Within ωB97X-D3(BJ), gaseous Ag(dmae)⁻ (doublet, rearranged, anion of: (2-dimethylaminoethoxo)silver) is found to have a Hirshfeld charge on the Ag atom of -0.31 e and a Hirshfeld spin population on the Ag atom of 0.90.